RPBE run on substitutional W on the Al sublattice at the Al3Sc(111)/N-terminated wurtzite AlN(000-1) coincidence interface, one solute per 1.16 nm² of interface, lattice-matched at 4:13 surface cells with a 13.9° twist, mismatch strain of 3.2% and 3.2% taken up by AlN (remark: not checked against measurements; an idealized interface, with no sites tried inside the AlN) finished: segregation energy from a substitutional site in bulk Al3Sc (negative if bound) (most stable site) = -0.94 eV
r²SCAN run on Ti substituting for Sc at the coincidence interface of Al3Sc(111) with Ti(0001), one solute atom per 0.87 nm², matched at 1:4 surface cells, rotated by 0°, Ti strained by -1.6% and -1.6% (remark: not checked against measurements; an idealized interface, with no sites tried inside the Ti) finished: segregation energy from a substitutional site in bulk Al3Sc (negative if bound) (most stable site) = -0.34 eV
r2SCAN+rVV10 run on Co substituted at Sc sites of the Al3Sc(111)/graphene bilayer coincidence interface, most compressed Sc site, substitutional, solute density 1 per 0.87 nm², matching ratio 3:16 surface cells, θ = 30°, graphene strain of 1.8% and 1.8% (remark: not checked against measurements; an idealized interface, with no sites tried inside the graphene) finished: segregation energy from a substitutional site in bulk Al3Sc (negative if bound) = -0.54 eV
r²SCAN run on Si substituting for Sc at the coincidence interface of Al3Sc(111) with Si-terminated 3C-SiC(111), solute on the most compressed Sc site, one per 1.16 nm², 4:13 cell match, 13.9° rotation, SiC strain 4.1% and 4.1% (remark: not checked against measurements; an idealized interface, with no sites tried inside the SiC) finished: segregation energy from a substitutional site in bulk Al3Sc (negative if bound) = -1.82 eV